Within r²SCAN+rVV10 on r²SCAN geometries, interstitial Rh in amorphous GeS2 (charge 0, mean over cells) (remark: not checked against measurements; a learned potential made the glass; the guest binds to a flaw of the glass in some cells; a lower path may be missing; the glass settles at the lowest site, which raises the barrier) is found to have a migration barrier over 10 Å from the lowest-energy site of 2.03 eV.

Within r²SCAN+rVV10, a C atom (bonded to 3 H and C; one of 4 alike) of intact adsorbed Hf(OEt)4 on amorphous SiO2 surface with Si-CH3 species at an areal density of 4.1 nm⁻² (coverage 0.34 per nm²) (remark: one small patch, and a learned potential made the glass) is found to have a d_C-H of 1.09 angstrom, an interatomic distance between bonded C atoms of 1.52 angstrom and a height above the topmost non-hydrogen atom of the adsorbate-free surface of 0.5 angstrom.